Relaxed structures from a DFT study of these cases:
- an O vacancy with added 2 H near the interface of amorphous La2O3 on amorphous HfO2
- an O vacancy near the interface of amorphous La2O3 on amorphous HfO2

They can include metastable forms and reference structures, such as a clean host or a free molecule. Learned potentials proposed many of the starting structures, and made any amorphous part.

A periodic cell (H2Hf40La36O133, charge -1, net moment 1 μB), relaxed in r2SCAN:
211
Lattice="11 0 0 0 11 0 0 0 24.8596" pbc="T T T"
La 1.914 9.213 0.041
O 4.429 6.168 0.318
Hf 9.598 7.111 0.316
O 8.243 2.204 0.38
La 1.178 4.794 0.47
O 0.507 7.438 0.835
La 7.614 10.562 0.928
O 0.674 10.867 0.851
La 4.392 1.942 1.102
O 8.814 8.521 1.43
O 0.283 2.999 1.535
La 7.468 4.362 1.512
O 5.879 8.552 1.586
O 9.439 5.604 1.678
O 2.841 8.613 2.006
O 5.987 0.573 2.264
O 4.135 3.743 2.468
La 4.062 6.028 2.869
La 0.739 0.763 2.959
O 1.523 5.623 3.014
O 6.386 5.761 3.103
O 3.222 0.826 3.159
La 4.53 9.776 3.18
La 0.815 7.864 3.256
O 9.434 0.17 3.364
La 7.712 7.704 3.404
O 8.091 3.464 3.574
La 10.518 4.194 3.629
La 7.502 1.209 4.042
O 9.78 7.754 4.416
O 1.065 9.941 4.411
O 0.957 2.551 4.526
La 3.449 2.789 4.538
O 6.66 9.478 4.483
O 3.926 8.061 4.834
O 4.187 4.979 5.108
O 5.737 2.293 5.329
La 6.557 4.525 5.353
La 9.851 10.034 5.631
O 7.333 6.684 5.787
O 10.047 4.359 5.868
La 2.625 10.513 6.142
O 8.478 0.886 6.193
La 5.741 8.333 6.441
La 2.729 6.462 6.532
O 0.691 7.527 6.483
La 9.603 6.524 6.636
O 2.796 1.91 6.733
La 0.464 2.615 6.901
O 5.038 10.529 7.016
O 0.562 10.797 7.109
La 6.587 1.263 7.449
O 9.104 8.807 7.584
O 1.716 4.515 7.699
O 3.036 8.726 7.656
O 6.605 3.574 7.934
O 4.394 5.77 8.007
La 3.882 3.451 8.274
La 0.626 8.808 8.5
O 5.873 8.267 8.885
O 9.7 6.115 9.005
O 0.485 2.227 9.238
La 4.324 9.957 9.265
O 4.464 1.353 9.474
O 7.379 0.254 9.552
La 7.839 4.805 9.672
La 8.031 8.885 9.66
La 0.661 4.955 9.937
O 1.887 7.039 9.977
O 2.098 10.227 9.959
La 4.271 6.567 10.093
La 9.657 0.968 10.219
O 10.249 9.591 10.323
O 2.89 3.843 10.423
O 9.364 3.384 10.484
La 2.078 1.383 10.641
H 7.024 6.886 10.856
O 6.03 4.1 11.07
La 6.002 1.704 11.28
O 4.012 8.506 11.59
La 1.383 8.773 11.729
O 0.083 1.246 12.187
O 8.245 1.342 12.171
O 3.78 1.452 12.326
O 8.258 5.233 12.346
O 10.826 7.067 12.331
O 7.747 9.559 12.301
O 0.956 4.608 12.439
O 4.382 5.753 12.449
La 9.649 3.319 12.856
La 3.13 3.755 12.857
Hf 6.357 5.001 12.901
La 8.644 7.55 13.024
H 5.782 3.05 13.137
O 2.009 10.596 13.282
Hf 4.26 7.619 13.362
Hf 8.042 0.007 13.611
O 6.005 0.671 13.616
O 2.251 7.442 13.586
O 6.269 7.083 13.658
Hf 0.753 6.142 13.82
Hf 3.849 0.297 14.017
Hf 0.39 0.529 14.11
O 9.85 9.873 14.161
O 4.412 9.37 14.443
O 9.573 1.507 14.518
O 1.343 2.252 14.586
O 5.49 4.504 14.747
O 10.628 4.541 14.751
O 2.428 4.979 14.895
O 4.138 2.022 15.007
Hf 6.208 2.421 14.954
O 7.941 5.851 14.988
O 10.329 7.221 14.997
O 4.457 7.024 15.505
O 7.634 8.89 15.484
O 7.486 0.754 15.658
Hf 6.55 7.051 15.776
O 2.728 10.858 15.914
Hf 1.141 3.657 15.964
O 8.089 3.311 16.053
Hf 9.704 8.872 16.052
O 0.001 0.077 16.203
Hf 4.123 4.885 16.181
Hf 9.434 5.391 16.207
Hf 3.96 9.064 16.437
O 5.125 0.01 16.453
Hf 9.28 1.438 16.624
O 5.445 2.938 16.895
O 2.913 3.404 16.906
O 0.456 5.654 16.89
Hf 6.836 10.235 17.032
O 8.802 7.173 17.118
Hf 3.767 1.502 17.186
O 10.678 2.912 17.169
O 2.229 8.359 17.194
O 5.935 5.553 17.303
O 5.754 8.419 17.257
O 8.832 10.442 17.419
Hf 1.441 10.345 17.538
O 3.36 6.042 17.675
O 10.848 8.949 17.719
Hf 7.114 3.631 17.849
O 1.842 1.369 18.056
O 8.751 4.862 18.094
O 7.933 1.808 18.208
Hf 1.431 6.607 18.317
O 3.494 10.313 18.263
O 1.419 4.517 19.03
Hf 4.85 6.245 19.016
O 6.241 10.329 18.979
O 10.132 1.045 19.19
O 4.592 1.684 19.152
Hf 0.567 2.636 19.18
Hf 8.887 6.526 19.203
O 8.458 8.513 19.229
Hf 9.849 10.01 19.318
O 0.937 10.276 19.553
O 6.851 6.511 19.72
O 10.854 6.97 19.654
O 7.005 3.404 19.858
O 4.425 4.553 19.875
Hf 4.463 10.791 19.952
O 2.711 6.65 20.112
O 4.775 7.967 20.087
Hf 6.681 8.645 20.166
O 9.933 3.317 20.321
Hf 8.437 1.862 20.356
Hf 5.239 2.836 20.809
O 8.455 10.75 20.779
O 1.708 2.612 20.855
Hf 2.417 4.682 20.851
O 10.328 9.129 21.245
O 3.149 9.663 21.171
O 9.065 5.885 21.302
O 5.74 9.977 21.417
O 0.63 5.227 21.512
Hf 1.214 9.957 21.469
O 4.115 1.067 21.662
O 6.703 1.684 21.651
Hf 3.597 7.654 21.85
O 7.553 7.97 21.825
Hf 10.804 7.037 21.951
O 3.704 3.499 22.066
Hf 10.109 4.053 22.288
O 6.086 4.251 22.29
O 9.089 2.201 22.421
O 1.525 8.136 22.431
Hf 7.326 5.948 22.463
Hf 8.558 9.593 22.538
O 2.969 5.858 22.608
O 1.068 0.447 22.689
O 5.354 6.703 22.681
Hf 2.442 2.041 22.854
Hf 4.981 10.727 23.13
O 0.643 3.144 23.372
O 8.371 4.409 23.395
O 9.7 8.116 23.375
Hf 7.247 2.582 23.49
Hf 4.477 4.778 23.635
O 10.596 5.765 23.676
O 4.096 8.835 23.655
O 6.684 9.453 23.849
O 9.056 10.769 23.971
O 3.337 0.59 24.125
O 6.041 0.997 24.208
O 3.048 3.435 24.442
O 7.402 6.636 24.421
La 10.447 1.488 24.582
Hf 5.674 7.762 24.64
O 5.843 3.632 24.74

A periodic cell (H2Hf40La36O133), relaxed in r2SCAN:
211
Lattice="11 0 0 0 11 0 0 0 24.8596" pbc="T T T"
La 1.948 9.253 0.035
O 4.446 6.197 0.3
Hf 9.625 7.156 0.296
O 8.26 2.225 0.358
La 1.149 4.819 0.45
O 0.532 7.484 0.799
La 7.633 10.619 0.934
O 0.7 10.89 0.871
La 4.431 1.983 1.114
La 7.51 4.417 1.408
O 8.851 8.564 1.422
O 0.276 3.007 1.536
O 9.505 5.625 1.633
O 5.9 8.622 1.565
O 2.87 8.616 2.004
O 6.025 0.631 2.308
O 4.297 3.756 2.522
La 4.022 6.081 2.791
O 1.54 5.63 2.922
La 0.744 0.796 2.967
O 6.403 5.86 3.001
O 3.236 0.869 3.197
La 0.81 7.886 3.22
La 4.547 9.816 3.177
O 9.4 0.23 3.344
La 7.741 7.788 3.381
O 8.065 3.514 3.494
La 10.524 4.223 3.61
La 7.52 1.266 4.089
O 9.802 7.745 4.404
O 1.037 9.947 4.395
O 0.977 2.608 4.512
O 6.703 9.545 4.505
La 3.445 2.836 4.558
O 3.933 8.175 4.852
O 4.136 5.103 5.014
La 6.518 4.652 5.052
O 5.782 2.459 5.532
La 9.851 10.03 5.63
O 7.337 6.692 5.73
O 10.009 4.328 5.85
La 2.634 10.474 6.131
O 8.569 0.939 6.224
La 5.753 8.348 6.424
O 0.696 7.459 6.518
La 2.751 6.433 6.575
La 9.588 6.488 6.643
O 2.776 1.86 6.674
La 0.45 2.576 6.89
O 5.048 10.519 7.035
O 0.559 10.758 7.105
La 6.641 1.187 7.482
O 9.101 8.784 7.56
O 1.714 4.477 7.678
O 3.036 8.68 7.663
O 4.467 5.607 8.018
La 3.862 3.334 8.288
La 0.615 8.79 8.501
O 6.532 3.054 8.887
O 5.867 8.193 8.862
O 9.629 6.068 9.015
O 0.573 2.202 9.254
La 4.295 9.891 9.279
O 7.392 0.121 9.536
O 4.295 1.234 9.54
La 8.017 8.824 9.63
La 7.861 4.774 9.913
La 0.67 4.913 9.921
O 1.905 7.027 9.959
O 2.06 10.218 9.968
La 4.264 6.523 10.08
La 9.696 0.938 10.211
O 10.218 9.56 10.339
O 2.986 3.955 10.409
O 9.531 3.43 10.544
La 2.108 1.343 10.746
H 6.95 6.857 10.95
La 6.055 1.729 11.091
O 6.034 3.993 11.543
O 4.02 8.544 11.571
La 1.432 8.767 11.725
O 8.283 1.361 12.116
O 0.064 1.21 12.203
O 10.89 7.1 12.344
O 7.722 9.615 12.318
O 3.865 1.594 12.365
O 1.024 4.642 12.445
O 8.38 5.3 12.36
O 4.517 5.875 12.469
La 3.277 3.886 12.789
La 9.728 3.308 12.874
La 8.743 7.681 12.983
Hf 6.515 5.163 13.097
O 2.067 10.676 13.221
Hf 4.32 7.7 13.356
Hf 8.059 0.07 13.588
O 6.048 0.827 13.632
O 2.311 7.464 13.604
H 7.285 3.275 13.655
O 6.36 7.219 13.713
Hf 0.8 6.153 13.826
Hf 3.878 0.358 14.005
Hf 0.411 0.519 14.114
O 9.876 9.869 14.117
O 4.479 9.445 14.448
O 9.594 1.5 14.537
O 1.332 2.244 14.609
O 5.339 4.281 14.56
O 10.646 4.569 14.748
O 2.451 5.001 14.898
O 7.828 5.729 14.985
O 10.288 7.224 14.991
O 4.162 1.99 15.091
Hf 6.255 2.366 15.075
O 4.537 7.041 15.497
O 7.666 8.966 15.495
O 7.528 0.741 15.684
Hf 6.632 7.144 15.823
O 2.743 10.846 15.908
Hf 1.163 3.671 15.957
Hf 9.728 8.93 16.043
O 8.073 3.264 16.097
Hf 4.148 4.887 16.162
Hf 9.432 5.431 16.174
O 0 10.996 16.186
Hf 3.99 9.104 16.433
O 5.162 0.052 16.5
Hf 9.3 1.448 16.67
O 5.459 2.976 16.932
O 2.93 3.43 16.91
O 0.439 5.685 16.884
O 8.706 7.185 17.059
Hf 6.863 10.265 17.08
Hf 3.762 1.511 17.206
O 10.695 2.923 17.156
O 2.268 8.369 17.186
O 5.943 5.552 17.268
O 5.776 8.457 17.291
O 8.863 10.443 17.442
Hf 1.457 10.327 17.54
O 3.359 6.038 17.643
O 10.87 8.907 17.723
Hf 7.129 3.669 17.889
O 1.836 1.37 18.03
O 8.784 4.883 18.069
O 7.91 1.805 18.222
Hf 1.434 6.626 18.303
O 3.508 10.332 18.266
O 1.424 4.529 19.014
Hf 4.838 6.256 18.994
O 6.263 10.355 19.015
O 10.135 1.054 19.132
O 4.596 1.7 19.164
Hf 0.582 2.647 19.172
Hf 8.89 6.532 19.204
O 8.466 8.516 19.215
Hf 9.865 10.011 19.32
O 0.944 10.292 19.549
O 6.851 6.51 19.686
O 10.855 6.971 19.651
O 7.034 3.422 19.881
O 4.44 4.56 19.858
Hf 4.475 10.806 19.963
O 2.724 6.658 20.086
O 4.781 7.97 20.078
Hf 6.683 8.643 20.159
O 9.949 3.312 20.311
Hf 8.45 1.861 20.352
O 1.725 2.62 20.843
Hf 5.248 2.851 20.811
Hf 2.426 4.693 20.834
O 8.486 10.764 20.777
O 10.345 9.135 21.236
O 3.154 9.672 21.157
O 9.067 5.882 21.282
O 5.742 9.968 21.424
O 0.641 5.235 21.5
Hf 1.224 9.97 21.469
O 6.705 1.677 21.647
O 4.126 1.078 21.671
Hf 3.615 7.674 21.842
O 7.57 7.972 21.807
Hf 10.818 7.051 21.934
O 3.712 3.514 22.062
Hf 10.118 4.064 22.276
O 6.097 4.268 22.277
O 9.094 2.215 22.41
O 1.538 8.148 22.425
Hf 7.338 5.96 22.462
Hf 8.559 9.607 22.539
O 2.985 5.876 22.582
O 1.091 0.455 22.699
O 5.372 6.725 22.678
Hf 2.457 2.057 22.861
Hf 5.001 10.751 23.133
O 0.651 3.156 23.36
O 8.381 4.42 23.4
O 9.704 8.129 23.352
Hf 7.259 2.589 23.472
Hf 4.482 4.801 23.622
O 4.117 8.859 23.647
O 10.597 5.785 23.653
O 6.716 9.473 23.837
O 9.081 10.779 23.967
O 3.36 0.614 24.134
O 6.063 1.01 24.225
O 7.421 6.654 24.423
O 3.058 3.467 24.453
La 10.466 1.498 24.579
Hf 5.7 7.796 24.632
O 5.852 3.649 24.714

A periodic cell (H2Hf40La36O133), relaxed in r2SCAN:
211
Lattice="11 0 0 0 11 0 0 0 24.8596" pbc="T T T"
La 1.972 9.16 0.08
La 1.233 4.701 0.332
O 4.463 6.163 0.298
Hf 9.657 7.101 0.341
O 8.302 2.174 0.363
O 0.59 7.332 0.842
La 7.637 10.568 0.947
O 0.716 10.821 0.89
La 4.352 1.963 1.11
O 0.313 3.029 1.508
La 7.554 4.353 1.496
O 8.905 8.518 1.468
O 5.92 8.583 1.579
O 9.477 5.637 1.748
O 2.88 8.542 2.04
O 5.975 0.621 2.249
O 3.689 3.817 2.376
La 4.001 6.06 2.874
La 0.68 0.799 2.982
O 6.339 5.727 3.06
O 3.191 0.831 3.211
La 4.529 9.797 3.197
La 0.705 7.956 3.274
O 9.389 0.17 3.371
La 7.674 7.706 3.417
O 8.094 3.469 3.564
La 10.549 4.289 3.697
O 1.516 5.873 3.723
La 7.462 1.231 4.062
La 3.37 2.836 4.537
O 9.701 7.814 4.494
O 6.619 9.488 4.476
O 0.99 9.994 4.468
O 0.889 2.577 4.571
O 3.901 8.133 4.878
O 4.213 4.967 5.072
O 5.682 2.311 5.326
La 6.547 4.545 5.317
La 9.777 10.068 5.675
O 7.267 6.719 5.788
O 9.923 4.379 5.885
O 8.4 0.91 6.228
La 2.575 10.635 6.153
La 2.572 6.498 6.36
La 5.649 8.344 6.469
O 0.569 7.585 6.615
La 9.511 6.546 6.697
O 2.709 1.999 6.795
La 0.362 2.696 6.96
O 5.008 10.596 7.029
O 0.464 10.943 7.164
La 6.522 1.296 7.491
O 1.619 4.605 7.661
O 9.056 8.813 7.662
O 2.919 8.914 7.668
O 6.429 3.664 7.92
O 4.29 5.945 7.884
La 3.885 3.585 8.171
La 0.582 8.94 8.501
O 5.748 8.321 8.921
O 9.521 5.892 9.065
La 4.248 10.101 9.287
O 0.231 2.506 9.403
O 4.534 1.47 9.459
O 7.306 0.13 9.621
La 7.642 4.701 9.692
La 7.906 8.809 9.696
La 0.701 5.13 9.924
O 1.856 7.171 9.932
La 4.226 6.696 10.012
O 1.983 10.436 10.001
La 9.617 0.822 10.258
O 2.928 4.058 10.299
O 10.159 9.455 10.457
La 2.029 1.6 10.585
O 8.408 2.806 10.586
H 6.771 6.679 10.864
La 6.188 1.662 11.301
O 5.824 3.952 11.452
O 3.965 8.625 11.555
La 1.38 8.792 11.707
O 0.073 1.308 12.148
O 10.92 6.947 12.234
O 7.537 9.28 12.222
O 3.756 1.528 12.275
O 8.31 5.186 12.258
O 1.014 4.52 12.395
O 4.47 5.925 12.411
O 8.428 1 12.487
La 3.327 3.876 12.684
La 9.534 3.216 12.841
La 8.787 7.448 12.932
Hf 6.409 5.14 12.992
Hf 4.3 7.754 13.329
O 1.917 10.47 13.334
H 7.158 3.095 13.524
O 2.311 7.412 13.558
Hf 7.765 10.603 13.644
O 5.938 0.7 13.65
O 6.317 7.168 13.675
Hf 0.839 6.069 13.767
Hf 3.637 0.443 14
Hf 0.283 0.453 13.989
O 9.787 9.908 14.06
O 1.779 1.881 14.407
O 4.418 9.52 14.431
O 5.357 4.299 14.53
O 10.64 4.569 14.687
O 2.386 4.832 14.811
O 10.229 1.997 14.857
O 7.901 5.767 14.893
O 10.337 7.249 14.903
O 4.2 2.055 15.064
Hf 6.253 2.194 15.147
O 7.666 8.991 15.373
O 7.808 0.701 15.531
O 4.501 7.084 15.467
Hf 1.06 3.297 15.594
Hf 6.623 7.109 15.767
Hf 9.768 8.923 16.016
O 2.891 10.862 16.007
O 8.002 3.205 16.09
Hf 4.066 4.75 16.125
O 0.076 10.842 16.11
Hf 9.487 5.476 16.152
Hf 3.98 9.02 16.387
O 5.472 0.484 16.515
Hf 9.38 1.467 16.759
O 2.74 3.32 16.812
O 0.343 5.827 16.92
O 5.343 3.12 16.962
O 8.695 7.226 16.997
Hf 6.918 10.313 17.078
Hf 3.774 1.538 17.213
O 10.799 2.962 17.185
O 5.96 5.596 17.209
O 2.285 8.324 17.163
O 5.814 8.542 17.173
O 8.897 10.394 17.427
Hf 1.499 10.283 17.544
O 3.37 5.958 17.605
O 10.891 8.877 17.729
Hf 7.102 3.701 17.857
O 8.775 4.887 18.012
O 1.875 1.277 18.095
O 7.87 1.781 18.19
O 3.637 10.258 18.227
Hf 1.447 6.577 18.305
O 10.159 1.038 18.959
O 1.468 4.547 19.032
Hf 4.857 6.23 18.954
O 6.334 10.312 19.013
Hf 0.658 2.661 19.115
O 4.624 1.672 19.174
Hf 8.937 6.504 19.194
O 8.524 8.482 19.235
Hf 9.908 9.982 19.309
O 6.888 6.495 19.633
O 0.975 10.249 19.558
O 10.89 6.948 19.689
O 4.501 4.54 19.835
O 7.077 3.417 19.856
Hf 4.532 10.762 19.948
O 2.798 6.632 20.094
O 4.83 7.948 20.05
Hf 6.732 8.596 20.163
Hf 8.475 1.845 20.327
O 10.008 3.246 20.289
O 1.783 2.612 20.826
Hf 5.298 2.826 20.796
Hf 2.475 4.679 20.845
O 8.574 10.771 20.775
O 3.203 9.635 21.153
O 9.093 5.829 21.27
O 10.378 9.105 21.257
O 5.798 9.936 21.424
O 0.684 5.204 21.518
Hf 1.267 9.921 21.475
O 6.758 1.666 21.622
O 4.168 1.039 21.671
Hf 3.662 7.634 21.837
O 7.623 7.931 21.813
Hf 10.847 7.016 21.947
O 3.777 3.494 22.034
Hf 10.145 4.024 22.262
O 6.155 4.227 22.311
O 9.123 2.187 22.403
O 1.578 8.1 22.424
Hf 7.392 5.926 22.498
Hf 8.608 9.572 22.543
O 3.026 5.841 22.602
O 1.119 0.429 22.674
O 5.42 6.683 22.675
Hf 2.515 2.006 22.804
Hf 5.03 10.702 23.139
O 0.68 3.12 23.352
O 8.428 4.381 23.418
O 9.746 8.097 23.389
Hf 7.291 2.556 23.49
Hf 4.541 4.766 23.625
O 10.617 5.733 23.66
O 4.142 8.812 23.657
O 6.74 9.43 23.849
O 9.097 10.741 23.981
O 3.383 0.571 24.135
O 6.084 0.984 24.199
O 3.094 3.391 24.369
O 7.457 6.619 24.45
La 10.504 1.442 24.565
Hf 5.719 7.748 24.654
O 5.869 3.614 24.775

A periodic cell (H2Hf40La36O133, charge +2), relaxed in r2SCAN:
211
Lattice="11 0 0 0 11 0 0 0 24.8596" pbc="T T T"
La 2.001 9.217 0.078
La 1.21 4.741 0.282
O 4.429 6.21 0.286
Hf 9.699 7.174 0.341
O 8.289 2.203 0.354
O 0.62 7.403 0.855
La 7.623 10.63 0.917
O 0.764 10.883 0.898
La 4.392 2.006 1.107
La 7.644 4.404 1.381
O 8.893 8.587 1.43
O 0.32 3.081 1.528
O 5.919 8.637 1.571
O 9.538 5.697 1.733
O 2.918 8.586 2.057
O 6.028 0.689 2.313
O 3.777 3.835 2.425
La 4.031 6.081 2.787
La 0.756 0.866 2.972
O 6.385 5.779 2.98
La 4.566 9.848 3.221
O 9.441 0.235 3.347
O 3.256 0.891 3.256
La 0.813 8.01 3.31
La 7.714 7.793 3.366
O 8.157 3.526 3.503
La 10.613 4.324 3.692
O 1.604 5.915 3.825
La 7.581 1.3 4.057
O 9.74 7.893 4.436
O 6.61 9.487 4.545
O 1.085 10.069 4.464
O 0.963 2.642 4.573
La 3.445 2.848 4.58
O 4.292 5.096 5.049
O 3.826 8.275 4.981
La 6.603 4.617 5.072
O 5.8 2.407 5.524
O 7.328 6.699 5.723
La 9.903 10.092 5.664
O 10.04 4.378 5.924
O 8.632 1 6.217
La 2.649 10.488 6.2
La 2.564 6.375 6.255
O 0.713 7.657 6.45
La 5.656 8.236 6.482
La 9.559 6.598 6.584
O 2.746 1.847 6.693
La 0.407 2.583 6.934
O 5.001 10.398 7.139
O 0.61 10.835 7.195
La 6.697 1.036 7.451
O 9.168 8.876 7.587
O 1.773 4.525 7.701
O 3.226 8.246 7.919
La 3.899 3.265 8.298
O 4.99 5.31 8.302
La 0.716 8.787 8.501
O 9.034 6.288 8.838
O 6.618 2.84 8.898
O 5.946 7.995 9.063
O 0.24 2.319 9.439
La 4.425 9.867 9.412
La 7.194 4.964 9.474
O 7.367 10.996 9.547
O 4.271 1.219 9.558
La 8.145 8.491 9.606
La 3.914 6.609 9.869
O 2.105 10.208 9.936
La 0.617 4.869 9.971
O 1.607 7.021 10.026
La 9.598 0.651 10.267
O 2.848 3.897 10.379
O 10.28 9.46 10.39
La 2.067 1.331 10.725
O 9.355 4.205 10.883
La 6.098 1.712 11.085
H 9.047 5.072 11.227
O 5.991 3.982 11.471
O 3.903 8.543 11.521
O 7.677 6.23 11.608
La 1.309 8.818 11.773
O 8.35 1.453 12.12
O 0.077 1.063 12.259
O 3.847 1.595 12.331
O 4.515 5.923 12.331
O 7.817 9.752 12.324
O 1.031 4.607 12.44
O 10.777 7.032 12.365
La 3.301 3.894 12.761
La 10.02 3.114 12.938
Hf 6.468 5.294 12.928
La 8.706 7.825 13.097
O 2.113 10.684 13.22
Hf 4.242 7.717 13.302
Hf 8.104 0.171 13.64
O 6.101 0.935 13.61
H 7.382 3.476 13.562
O 2.239 7.483 13.581
O 6.254 7.317 13.7
Hf 0.758 6.155 13.83
Hf 3.923 0.399 13.998
O 9.952 9.866 14.182
Hf 0.518 0.439 14.255
O 4.448 9.457 14.385
O 5.336 4.383 14.493
O 9.624 1.451 14.589
O 1.238 2.3 14.573
O 10.604 4.565 14.722
O 7.893 5.85 14.734
O 2.428 5.011 14.868
O 4.17 2.066 15.043
Hf 6.28 2.512 15.021
O 10.314 7.232 15.032
O 7.658 9.005 15.446
O 4.461 7.057 15.462
O 7.503 0.837 15.706
Hf 6.582 7.165 15.76
O 2.654 10.891 15.846
Hf 1.143 3.712 15.98
O 8.056 3.403 16.061
Hf 4.127 4.918 16.115
Hf 9.358 5.42 16.121
Hf 9.711 8.907 16.093
O 10.988 0.021 16.278
O 5.097 0.048 16.396
Hf 3.944 9.104 16.366
Hf 9.307 1.435 16.735
O 5.465 3.013 16.887
O 2.922 3.441 16.881
O 0.392 5.655 16.871
O 8.62 7.17 17.004
Hf 6.816 10.295 17.016
Hf 3.765 1.54 17.177
O 10.694 2.917 17.158
O 5.941 5.588 17.195
O 2.238 8.375 17.168
O 5.739 8.483 17.194
O 8.814 10.426 17.442
O 3.34 6.036 17.62
Hf 1.461 10.329 17.58
O 10.857 8.897 17.76
Hf 7.112 3.707 17.896
O 1.863 1.382 18.038
O 8.786 4.887 18.055
O 7.885 1.849 18.209
O 3.512 10.335 18.218
Hf 1.414 6.604 18.288
O 1.424 4.516 18.997
Hf 4.827 6.268 18.962
O 6.252 10.331 18.964
O 10.101 1.061 19.054
O 4.621 1.696 19.132
Hf 0.59 2.637 19.165
Hf 8.886 6.511 19.211
O 8.483 8.496 19.214
Hf 9.848 10.013 19.325
O 6.843 6.515 19.631
O 0.925 10.338 19.572
O 10.859 6.94 19.652
O 4.464 4.563 19.822
O 7.048 3.446 19.891
Hf 4.473 10.794 19.934
O 2.728 6.65 20.068
O 4.788 7.965 20.069
Hf 6.694 8.637 20.145
Hf 8.441 1.866 20.346
O 9.956 3.29 20.31
O 1.735 2.615 20.836
Hf 5.259 2.85 20.787
Hf 2.439 4.69 20.817
O 8.494 10.764 20.779
O 3.149 9.657 21.125
O 10.35 9.116 21.233
O 9.066 5.859 21.285
O 5.747 9.972 21.394
O 0.654 5.215 21.505
Hf 1.228 9.957 21.481
O 4.124 1.068 21.646
O 6.704 1.677 21.639
Hf 3.624 7.667 21.836
O 7.579 7.958 21.797
Hf 10.833 7.037 21.93
O 3.741 3.521 22.026
Hf 10.111 4.051 22.267
O 6.131 4.252 22.307
O 9.085 2.211 22.407
O 1.55 8.133 22.43
Hf 7.364 5.963 22.505
Hf 8.578 9.585 22.542
O 2.998 5.864 22.579
O 1.104 0.448 22.704
O 5.393 6.708 22.685
Hf 2.494 2.03 22.818
Hf 5.024 10.747 23.118
O 0.653 3.145 23.356
O 8.404 4.411 23.443
O 9.725 8.108 23.366
Hf 7.261 2.586 23.474
Hf 4.518 4.801 23.607
O 4.134 8.856 23.631
O 10.612 5.768 23.658
O 6.724 9.472 23.826
O 9.105 10.758 23.97
O 3.39 0.609 24.131
O 6.072 1.016 24.219
O 3.083 3.423 24.379
O 7.438 6.655 24.455
La 10.494 1.46 24.574
Hf 5.71 7.791 24.642
O 5.858 3.661 24.773
